{"compound": "Pb2SSe", "space_group": "R-3m", "system": "neutral Se-on-Pb antisite, 28-atom cell, from the pure elements", "method": "r²SCAN", "remark": "doubtful: it includes the strain energy of another functional's geometry", "formation energy [eV]": 2.66}
{"compound": "spinel zinc indate", "system": "neutral In vacancy, 28-atom cell, from the pure elements", "method": "PBE", "formation energy [eV]": 7.67}
{"compound": "ordered Ga1.5Al0.5O3", "space_group": "R3", "system": "neutral O vacancy (site 2 of 2), 40-atom cell, from the pure elements", "method": "PBE", "formation energy [eV]": 4.93}
{"compound": "ordered Ge0.3125Si0.6875", "space_group": "Pm", "system": "neutral Si vacancy (site 1 of 11), 32-atom cell, Si-rich", "method": "PBEsol", "formation energy [eV]": 2.38}